## F-43m InSb host with sulfur incorporated at 6.25% of the antimony lattice positions (9.0×10²⁰ cm⁻³), neutral dopants in a periodic supercell, lattice constants fixed at the undoped r2SCAN+rVV10 values, without SOC
TASK on r2SCAN geometries results
remark: not checked against measurements; the Fermi level is uncertain; the sampled k-points may miss some valleys
electron Fermi energy referenced to the conduction band edge: 1.186 eV

## F-43m BAs host with tellurium incorporated at 1.56% of the arsenic lattice positions (5.7×10²⁰ cm⁻³), periodic charge-neutral doping, pristine r2SCAN lattice constants, SOC not included
TASK on r2SCAN geometries results
remark: not checked against measurements
height of the Fermi level above the conduction band bottom for rigid-band doping of the pure crystal to the same free-electron density: 0.205 eV
D(E$_F$) for rigid bands of the pure host at matched electron density: 4.4e+21 per eV per cm³

## 4H-SiC (P63mc) at a substitutional Bi doping level of 7.6×10²⁰/cm³ (1.56% of C lattice sites), neutral dopant in a periodic supercell, hexagonal site with 4 Si neighbors, undoped r2SCAN lattice parameters, 3m site symmetry, without SOC
r²SCAN results
remark: not checked against measurements; another form is close in energy, and other methods may prefer it; the Fermi level is uncertain
electron Fermi energy referenced to the conduction band edge: 0.294 eV

## F-43m InSb host with tin incorporated at 6.25% of the indium lattice positions (9.0×10²⁰ cm⁻³), neutral dopants in a periodic supercell, lattice constants fixed at the undoped r2SCAN+rVV10 values, without SOC
HSE06 on r2SCAN geometries results
remark: not checked against measurements; the sampled k-points may miss some valleys
electron Fermi energy referenced to the conduction band edge: 1.071 eV

## cubic SrTiO3 (Pm-3m) with Cl on 1.23% of the O sites (6.2×10²⁰ cm⁻³), periodic array of neutral dopants, at the undoped r2SCAN lattice, no spin-orbit coupling
r²SCAN results
remark: not checked against measurements; forms that distort the whole host were lower
electron Fermi energy referenced to the conduction band edge: 0.116 eV

## Te-substituted BAs (F-43m, As-site dopant fraction 6.25%, dopant concentration 2.3×10²¹ cm⁻³), periodic charge-neutral doping, pristine r2SCAN lattice constants, SOC not included
LAK on r2SCAN geometries results
remark: not checked against measurements
electron Fermi energy referenced to the conduction band edge: 0.434 eV

## Si-doped InAlP$_2$ (P-4m2, 6.25% of In sites substituted, 6.8×10²⁰ cm⁻³), non-SOC calculation, ordered alloy host at its undoped r2SCAN lattice constants, periodic neutral impurity array
r²SCAN results
remark: not checked against measurements
height of the Fermi level above the conduction band bottom for rigid-band doping of the pure crystal to the same free-electron density: 0.264 eV
D(E$_F$) for rigid bands of the pure host at matched electron density: 4.8e+21 per eV per cm³

## Br-substituted ZnSe (F-43m, Se-site dopant fraction 6.25%, dopant concentration 1.4×10²¹ cm⁻³), periodic charge-neutral doping, pristine r2SCAN lattice constants, SOC not included
LAK on r2SCAN geometries results
remark: not checked against measurements
height of the Fermi level above the conduction band bottom for rigid-band doping of the pure crystal to the same free-electron density: 1.238 eV
D(E$_F$) for rigid bands of the pure host at matched electron density: 6.2e+21 per eV per cm³